[DFT (PBEsol)] Ag₂Fe₂Rh₈AlGa₃ (I4/mmm): calculated density = 10.49 g/cc, ⟨d_NN⟩ = 2.585 Å, lattice constant a = 5.954 Å, c-axis lattice parameter = 12.38 Å, mean bond length at the Al site for 8-fold coordination = 2.558 Å, mean bond length at the Ga site for 8-fold coordination = 2.633 Å
[DFT (PBEsol)] Pt₇Ni₂ (P3̄1m): calculated electronic band gap = 0.00 eV
[HISS] MgGeO₃ (magnesium metagermanate), (110) surface slab, about 8 Å thick, with S for the outermost O: calculated electronic band gap = 2.35 eV
[HSE06 hybrid DFT] SrAuAg (P6̄m2): calculated electronic band gap = 0.00 eV